First-principles data

orthorhombic CoMgPtSi2 (Amm2), 2 + 2 superlattice; PET-OMat-S (machine-learned potential); E_form: -0.5 eV per atom
orthorhombic CdHgOTe (I2_12_12_1), 1 + 1 superlattice; r2SCAN; volume per atom: 25 Å³ per atom
orthorhombic SSeSn3Te (Imm2); PET-OMat-S (machine-learned potential); frequency of the highest optical mode at Γ in the computed cell: 163.4 1/cm
orthorhombic HfO2TiY6 (Pmma), 2 + 2 superlattice; MACE-MPA-0 (machine-learned potential); volume per atom: 23 Å³ per atom
YScN2 (P4/mmm), 1 + 1 superlattice; WC; calculated band gap: 0.0 eV
orthorhombic CrNb5 (Cmmm); PBEsol; E_form: 0.1 eV per atom
D022 niobium trialuminide; MS-PBEl; E_form: -0.4 eV per atom
trigonal CaMg2Se3 (P-3m1); TASK; average electron effective mass: 0.47 mₑ
orthorhombic Co2Ta2TiZr (Cmmm), 1 + 1 superlattice; MACE-MPA-0 (machine-learned potential); bulk modulus B: 178 GPa
orthorhombic CoMoRhW (Pmmm), 1 + 1 superlattice; SevenNet-l3i5 (machine-learned potential); E_form: -0.1 eV per atom
tetragonal La2N2Ni2SiSn (P4mm), 1 + 1 superlattice; r2SCAN; volume per atom: 17 Å³ per atom
LaPtCuZn2 (P4/nmm); PET-OMAD-S (machine-learned potential) (remark: doubtful: it relaxed to a cell whose proportions differ from the given one's by over 8%); E_form: -0.5 eV per atom
Ag3Au3Sn2 (Pmn21), 2 + 2 superlattice; PBEsol; volume per atom: 18 Å³ per atom
ceria (CeO2); PBEsol; bulk modulus B: 192 GPa; vs measured: bulk modulus = 230 GPa (fluorite, pressure derivative 4, diamond anvil cell compression)
tetragonal AuC4CuRb2 (P4/mmm), 1 + 1 superlattice; PET-MAD-S 1.6 (machine-learned potential); modulus of rigidity (Hill average): 15.53 GPa; Young's modulus (Voigt–Reuss–Hill average): 40.34 GPa; elastic stiffness constant C11: 27.33 GPa; elastic stiffness constant C12: 14.55 GPa; elastic stiffness constant C13: -0.44 GPa; elastic stiffness constant C33: 343.1 GPa
beta-C2CuRb; AM05; E_form: 0.4 eV per atom